First-principles data

HSE06 hybrid DFT predicts that arsenic at an interstitial site in monoclinic gallium oxide (remark: a lower state may be missing; an unsure finite-size correction; the host's gap may be too narrow; this method missed its lab check) has a (5+/3+) level relative to the valence band maximum of 2.02 eV and a (5+/3+) level's depth below the conduction band minimum of 2.21 eV.
HSE06 on r²SCAN geometries gives an O atom (bonded to 2 In and 1 Zn; 3.47 Å from the defect) at interstitial H (charge +1; as a hydroxyl; nearest metals Ga at 2.4 Å, Ga at 2.7 Å, Zn at 2.7 Å, Ga at 2.8 Å and Ga at 3.2 Å) in amorphous InGaZnO4 (remark: such values missed their lab check; a learned potential made the glass; includes a lasting rearrangement of the glass) a ¹⁷O quadrupolar coupling constant C_Q of 5.15 MHz.
ωB97X-D3(BJ) predicts that the encounter complex for gas-phase conversion of Ir(CH₂CHCH₂)(CO)₃ and Al(CH₃)₃ into Ir(CH₃)(CO)₃ and Al(CH₂CHCH₂)(CH₃)₂ by ligand exchange (singlet spin state) has a distance between the Al and C atoms that become bonded in the reaction of 3.08 angstrom and a Mayer bond order for the aluminum–carbon bond established in the course of the reaction of 0.00.
r²SCAN + defect scattering theory gives Al3Li [Pm-3m] (remark: not checked against measurements) a dilute-limit residual resistivity increase per at.% of excess Al, off-stoichiometry accommodated by Al antisites on the Li sublattice of 1.78 micro-ohm cm and a dilute-limit residual resistivity increase per at.% of excess Li, off-stoichiometry accommodated by Li antisites on the Al sublattice of 3.09 micro-ohm cm.
LAK on r²SCAN geometries predicts that an O atom (bonded to 1 Ga and 2 Zn; 3.69 Å from the defect) at an O vacancy holding two H (charge +2; as one H on metal and a hydroxyl; the missing O was bonded to 2 Ga and 1 Zn; nearest metals Ga at 1.7 Å, Ga at 2.1 Å, Zn at 2.2 Å, Zn at 3.3 Å and Zn at 3.5 Å) in a-GaZnO (Ga:Zn = 1:1) (remark: such values missed their lab check; a learned potential made the glass) has a ¹⁷O quadrupolar coupling constant C_Q of 4.43 MHz.
scalar-relativistic PBE0 predicts that an isolated neutral Mn–Co atom pair (lowest-lying state found, measured from the free-atom dissociation limit) (remark: not checked against measurements) has an interaction energy at a separation of 2 Å of 0.082 eV.
r²SCAN on r²SCAN+rVV10 geometries predicts that (Al_Zr, V_O) defect pair at the 180° domain wall parallel to (010) in the polar orthorhombic Pca2₁ phase of ZrO₂ (tetragonal mode preserved across the wall, polar layers in registry, q = +1, defect pair at (0, 0, 0) and (-0.25, -0.25, 0.25) in the nonpolar parent cell, 3-fold coordinated O site, one pair per 54 Å² of wall) (remark: not checked against measurements; uncorrected for its images' field, which can attract the wall) has an absolute value of the defect energy difference between the two domains of 0.150 eV.
r2SCAN meta-GGA predicts that titanium incorporated on the aluminum sublattice in cubic scandium trialuminide [Pm3̄m, cubic] (remark: not checked against measurements; it's magnetic in only some functionals) has a ΔE_f relative to the most stable Ti site (Al-rich limit set by E_f = 0 for a native defect) of 2.81 eV, a ΔE_f relative to the most stable Ti site (Sc-rich limit set by E_f = 0 for a native defect) of 0.00 eV and a formation energy relative to the most stable Ti site, at the midpoint of the chemical potential range of 1.08 eV.
PBEsol ΔSCF on r²SCAN+rVV10 geometries gives a Mo atom (in ClMoO2; bonded to 2 O and Cl, and to Si of the surface) of the adsorbed product of the step Si-H* + MoO2Cl2 → Si-MoO2Cl* + HCl on Si(110), with one H on each top Si atom (coverage 0.80 per nm²) (remark: its lab check passed, but had no case like this; its calibration, in a metal, may not carry over; the product may have lower forms; less sure, as electrons probably drifted into a level that the hole pulls down; less sure for a transition metal in a compound) a Mo 3d5/2 BE (vs. E_vac of the adsorbate-free surface, one-point calibration to experiment) of 235.11 eV.
r²SCAN on r²SCAN+rVV10 geometries gives an N atom (bonded to 2 C and Hf; one of 2 alike) of intact adsorbed HfCp(NMe2)3 on clean NiAl(110) (surface concentration Γ = 1.08 nm⁻²) (remark: the hole is probably overscreened in this small cell; a charge-transfer final state, so the main line may lie higher) a Bader charge on N in the core-hole state, including the charge of the hole of -1.20 e and a ΔN_Bader of the adsorbate (core-hole state minus ground state, overestimates charge transfer) of 0.61.
HSE06 on r²SCAN geometries predicts that a Ga atom (neighbours O at 1.78, 1.85, 1.85 and 1.88 Å; nearest metal Zn at 2.99 Å; 3.89 Å from the defect) at an O vacancy (charge +1; the missing O was bonded to 3 Ga; nearest metals Ga at 1.6 Å, Ga at 2.0 Å, Ga at 2.1 Å, Zn at 3.1 Å and Ga at 3.1 Å) in a-GaZnO (Ga:Zn = 5:1) (remark: not checked against measurements; a learned potential made the glass; this method's Ga and In couplings were 30 to 70% too small in two measured radicals; the isotropic part lacks core polarization; this form is never the stable one in HSE06) has a ⁶⁹Ga Fermi-contact hyperfine constant of 43.6 MHz, a principal hyperfine parameter A_ii(⁶⁹Ga), smallest by absolute value of 42.0 MHz, a ⁶⁹Ga hyperfine principal value (intermediate in magnitude) of 42.6 MHz and a ⁶⁹Ga hyperfine tensor eigenvalue of greatest magnitude of 46.3 MHz.
DFT (PBEsol) gives the loosely packed step along the [11̄00] direction on the (0001) facet of hexagonal cobalt [P6₃/mmc, hexagonal] (stepped (112̄6) face without reconstruction, monolayer steps, 3.7 Å terrace width, two alternating steps averaged, mean of the 6-coordinate Co atoms counting bonds up to 2.92 Å) an outward displacement from the bulk position normal to the vicinal surface of -0.15 angstrom, a mean bond strain with respect to the bulk crystal of -3.0 %, an ε_d − E_F (occupied states only) of -2.06 eV and an atomic moment μ_at of 1.89 μ_B.
r2SCAN meta-GGA predicts that Rh on Al's site in α-Al2O3 [R-3c] (net spin 2 μB at charge +2 and 1 μB at charge +1) (remark: from an extrapolated curve; such barriers missed their lab check, and real ones can be far lower) has a Marcus barrier height for hole trapping at the defect with charge +1 of 0.18 eV.
transition-state theory on ωB97M(2)//PBE0-D3(BJ) predicts that the gas-phase reaction TiCp(NMe2)3 + NH3 → TiCp(NH2)(NMe2)2 + HNMe2 (remark: not checked against measurements; the barrier from the reactants' complex may be much higher) has a lg(k′/s⁻¹) at 200 °C and 100 Pa coreactant partial pressure, pseudo-first-order of -7.0, a lg(k′/s⁻¹) at 300 °C and 100 Pa coreactant partial pressure, pseudo-first-order of -5.5 and a lg(k′/s⁻¹) at 400 °C and 100 Pa coreactant partial pressure, pseudo-first-order of -4.4.
DFT (PBEsol) predicts that randomly placed interstitial N atoms in W [Im-3m] (12.0 per 100 lattice sites) has a N(E_F) of 0.55 states/(eV atom).
HSE06-D3(BJ)//r²SCAN+rVV10 predicts that the reaction O-[C3H9Si]* + Hf(OiPr)4 → O-Hf(OiPr)3* + [C3H9Si]OiPr (Hf(OiPr)4 = tetraisopropoxohafnium) at a full inhibitor layer of (dimethylamino)trimethylsilane (bound by SiMe3(NMe2) + H* → SiC3H9* + C2H7N; 2.8 per nm²) on a-SiO₂ slab with 4.1 surface OH per nm² (simulation cell cross-section 1.45 nm²) (remark: not checked against measurements; one patch of a glass that a learned potential made; the separated products may be too high; the slab has a lower form) has a reaction energy from the separated reactants to the separated products of -0.21 eV.
ωB97M-V/C-PCM//B3LYP-D4 gives Si nitride Si-N scission by HF (Si(OH)₃-NHSiH₃ cluster, aqueous phase) (associative pathway, 3 additional explicit waters, etchant concentration 1 mol/L) (remark: this method missed its lab check; ωB97M-V's Si-N barriers are far below those from measured etch rates) a Gibbs free energy barrier at 25 °C (largest rise from the reactants or any preceding minimum) of 48.4 kJ/mol and a decadic logarithm of the Eyring–Polanyi rate per bond in s⁻¹ at 25 °C with etchant at 1 mol dm⁻³ of 4.3.
ωB97M-V/C-PCM//B3LYP-D4 predicts that the F⁻-induced scission of the Ti–O bond of Ti(OH)₃-OSi(OH)₃ (a model cluster for Ti silicate) in water (plus 3 explicit H2O, etchant conc. 1 M, route beginning with attachment of the incoming group to the metal) (remark: this method missed its lab check; includes the metal's uptake of water; the metal may hold too few waters; forms with a further bridge, which can be much lower, were left out) has a Gibbs free energy of association of the separated reactants into the reactant complex at 25 °C of -13.4 kJ/mol, a G_rel of the 1st TS (forming Ti–F bond, 25 °C, zero at separated reactants) of 0.3 kJ/mol, a free-energy difference at 25 °C (first intermediate, with the bond intact and a non-water entering group attached to the metal, minus separated reactants) of -38.7 kJ/mol, a Gibbs free energy of TS2 (2 H transfers) relative to the separated reactants at 25 °C of 5.6 kJ/mol, a relative Gibbs energy ΔG of INT2 (bond uncleaved, incoming non-water group bound to the metal, 25 °C, separated reactants as zero) of -10.2 kJ/mol and a Gibbs free energy of TS3 (Ti-O bond cleavage) relative to the separated reactants at 25 °C of -4.1 kJ/mol.
r²SCAN+rVV10//rev-vdW-DF2 predicts that the reaction RuCp(CO)2* → RuCp(CO)* + CO* on Ru(10-15) (remark: the same calculation in rev-vdW-DF2 missed its lab check) has a transition-state energy relative to the adsorbed reactant of 0.06 eV.
HSE06 hybrid DFT gives tetragonal ZrO₂ (P42/nmc) with cation sites 12.5% occupied by Nb and 3.12% vacant as charge compensation (stress-free, Zr₂₇Nb₄O₆₄ SQS supercell, one configuration) (remark: not checked against measurements; the tetragonal cell is distorted, and is tetragonal only on average) a shortest edge length of the pseudo-cubic unit cell of 5.056 angstrom, a middle pseudocubic lattice parameter of 5.072 angstrom and a longest pseudocubic lattice constant of 5.236 angstrom.
harmonic transition-state theory on rev-vdW-DF2 predicts that CH₃CHC* dissociation into CH₂CHC* and H* on the Si-terminated C49-TiSi₂(021) surface (a < c < b) (remark: this method missed its lab check on barriers) has a log₁₀ of the forward rate constant k_f (s⁻¹) at 200 °C of 4.3, a log₁₀ of the forward rate constant k_f (s⁻¹) at 300 °C of 5.8, a log₁₀ of the forward rate constant k_f (s⁻¹) at 400 °C of 6.8 and a lg(k_rev/s⁻¹) at 300 °C, site-normalised, unit coverages of 3.8.
ωB97X-D3(BJ) predicts that an intermediate of the gas-phase silylation PtCl2(CO)2 + Si2H6 → Pt(SiH3)Cl(CO)2 + SiH3Cl (singlet, whose only reacting bonds are the old Pt-Cl and the new Pt-Si) has an entropy relative to the separated reactants at 298 K and 1 bar of -147.1 J/(mol K), a platinum–silicon interatomic distance for the additional bond joining the reactants of 2.37 angstrom, a MBO(Pt–Si) for the additional bond between reactants 1 and 2 of 0.73, a chlorine–silicon interatomic distance for the additional bond joining the reactants of 4.80 angstrom, a MBO(Cl–Si) for the additional bond between reactants 1 and 2 of 0.15 and a Hirshfeld charge of the first reactant fragment of 0.04 e.
r²SCAN+rVV10 gives HfO₂:Mg (Pca2₁, 3.12% cation-site substitution, 1.56% of O sites vacant for charge balance) (biaxially strained (+3%) (001) film, single Hf₃₁MgO₆₃ SQS, coherent polarization reversal through the tetragonal structure) (remark: not checked against measurements; the tetragonal structure is no minimum here, so the path may pass by others) a relative energy of the reversed state (initial state = 0, dopants not redistributed) of 8.8 meV per formula unit and a c-axis spontaneous polarization, half the polarization change on switching of 37.9 μC cm⁻².
r²SCAN with HSE06 band edges predicts that Sb on Sc's site in cubic Sc2O3 [Ia-3] (on the 8a site with 6 O neighbours at a mean 2.12 Å) (remark: the host's gap may be too narrow) has a (2+/0) level relative to the valence band maximum of 3.40 eV and a (2+/0) level's depth below the conduction band minimum of 2.29 eV.